DFT (r2SCAN) predicts that hexagonal Mn3Ge (P63/mmc) has a unit-cell parameter a of 5.461 Å, a unit cell dimension c of 4.382 Å, a D_calc of 6.967 g/cm³, a mean nearest-neighbor separation of 2.688 Å, a minimum first-shell coordination distance d_min of Mn of 2.688 Å and a distance from Mn to its farthest first-shell neighbor of 2.763 Å. As measured, Mn3Ge (P63/mmc) has a = 5.36, c = 4.32 Å (hexagonal DO19). DFT (r2SCAN) predicts that LuNiIn2 (Cmcm) has an atomic volume of 19.9 Å3/atom. hybrid DFT (HSE06) gives CoNiGe2 (P2_1/m) a DOS near EF (about ±0.2 eV) of 0.270 states/eV per atom. DFT (PBEsol) gives Heusler FeCo2In (Fm-3m) a B0 of 186 GPa. PBEsol+SOC predicts that UPt4Ag (F-43m) (remark: doubtful: the cells may be in different spin or electronic states, so their differences needn't come from the stated change) has a DOS near EF (about ±0.2 eV) of 1.418 states/eV per atom. hybrid DFT (HSE06) predicts that Mo2SSeTe2 (P3m1) has a calculated minimum vertical band gap of 0.466 eV. DFT (r2SCAN) predicts that C3H12AlN (R3m) (+3.6% biaxial strain parallel to (11-20)) has a conduction-band effective mass of 1.47 m_e. HLE17 gives Sc2Pd3Ag (P4mm) (+1% biaxial strain in the (001) plane) a DOS near EF (about ±0.2 eV) of 0.596 states/eV per atom. DFT-LDA gives Ge2TiTe4 (C2/m) a DOS near EF (about ±0.2 eV) of 0.364 states/eV per atom. PBE0 gives LiAuH2S2 (Pm) a calculated band gap of 2.29 eV. LAK predicts that Ag2CO3 (silver carbonate) (P2_1/m) (+0.75% axial strain in the [100] direction) has a conduction-band effective mass of 0.66 m_e. DFT (r2SCAN) predicts that Cu3Sn (P6_3/mmc) (applied [0001]–[11-20] shear of +4.5%) has a mean nearest-neighbor separation of 2.576 Å, a minimum first-shell coordination distance d_min of Cu of 2.540 Å and a distance from Cu to its farthest first-shell neighbor of 2.973 Å. PET-OMat-S (machine-learned potential) predicts that Mo4CrMn3 (P4/mmm) has a lowest zone-center optical phonon frequency (negative if imaginary) of 79.00 cm⁻¹. DFT (PBEsol) predicts that MnCu4Hg5 (P4/mmm) (+1.2% biaxial strain parallel to (001)) has a magnetic moment per atom of 0.37 μB per atom. MS2 gives CrPt (Pmma) a DOS near EF (about ±0.4 eV) of 0.834 states/eV per atom and a maximum spin magnetic moment on a single atom of 2.610 Bohr magnetons. Experiment gives CrPt (P4/mmm) an ordered moment of 2.2 μB (for Cr, neutron diffraction). DFT (r2SCAN) predicts that ordered InSe0.5S0.5 (P2/m) (remark: doubtful: it relaxed to a cell whose proportions differ from the given one's by over 8%) has a lowest zone-center optical phonon frequency (negative if imaginary) of 38.46 cm⁻¹. OFR2 gives ScNb2Al4 (I4/mmm) (on the lattice of LuNb2Al4) a DOS near EF (about ±0.2 eV) of 0.454 states/eV per atom. r²SCAN+rVV10 gives SnSb4Te7 (P-3m1) (remark: doubtful: the gap is so narrow that the bands may be inverted) a directionally averaged hole effective mass (harmonic mean) of 0.077 m_e. EV93 predicts that Sn2Mg3S4Se (R3m) has a directionally averaged hole effective mass (harmonic mean) of 2.572 m_e. rSCAN predicts that CsCl-type lanthanum antimonide (Pm-3m) has a DOS near EF (about ±0.2 eV) of 0.535 states/eV per atom and an average electron speed at the Fermi level of 3.602 10⁵ m/s. TM gives Ti2ZrMoS8 (P2/m) a magnetic moment per atom of 0.11 μB per atom. SevenNet-l3i5 (machine-learned potential) predicts that Ru3Sn4 (R-3m) (remark: without LO-TO splitting) has a highest Γ-point phonon frequency of 150 cm⁻¹. DFT (PBEsol) predicts that Ag3Mn3VS8 (R-3m) has a lowest zone-center optical phonon frequency (negative if imaginary) of 32.88 cm⁻¹. MACE-MPA-0 (machine-learned potential) gives Pt4Cu3AgSb8 (P-3m1) a single-crystal elastic constant C44 of 21.90 GPa, a Poisson's ratio from the Hill-averaged bulk and shear moduli of 0.360, a speed of sound (longitudinal, polycrystalline) of 3.478 km/s, a shear sound speed (polycrystalline) of 1.628 km/s and a ΘD (elastic) of 196.4 K.